[r2SCAN+rVV10] Ti2CrMn2Fe [C2/m] (remark: doubtful): net magnetization = 0.6 Bohr magnetons per atom
[PBEsol+DMFT] MgMnPt4Au2N2 [I4/mmm], at the lattice parameters of MgMnNi4Au2N2: long-time d-shell moment in the paramagnet (maximum over sites) = 3.026 μB, max. instantaneous d moment = 3.249 μB
[DFT (PBEsol)] NbNi2 [Immm], (001) in-plane biaxial strain of +3.6%: DOS near E_F (about ±0.2 eV) = 0.747 states/eV per atom, average electron speed at the Fermi level = 3.710 10⁵ m/s, strain-induced change in total energy = 35.31 meV per atom, mean in-plane normal stress in the tension-positive convention = 11.95 GPa
[HSE06+BSE] Li2TiF6 [P-31m], shear strain of +1.12% between the [0001] and [1-100] directions: E_b^exc of the direct-exciton ground state = 3.316 eV, energy of the lowest optically active exciton = 4.792 eV, refractive index at λ = 589 nm from the Bethe–Salpeter equation = 1.666